Calculated properties

HSE run on rutile TiO2, defect pair of a substitutional gallium impurity at the titanium site and a vacancy on the oxygen sublattice, charge 0, spin 1/2, about C1 symmetry, nucleus: Ti with 6 O at 1.86 to 2.03 Å, 2.83 Å from the atom with the most spin (remark: hardly checked against measurements for such a metal; the defect's images may have set the spin's place; much of the isotropic part may be the PAW potential's error; the orbital term is left out, and may be large) finished: ⁴⁷Ti hyperfine matrix eigenvalue with the smallest absolute value = -0.24 MHz, intermediate-magnitude principal value of the ⁴⁷Ti hyperfine tensor = 2.22 MHz, principal value of A(⁴⁷Ti) with the largest magnitude = 4.26 MHz, core-polarization contribution to the ⁴⁷Ti isotropic hyperfine coupling = 5.05 MHz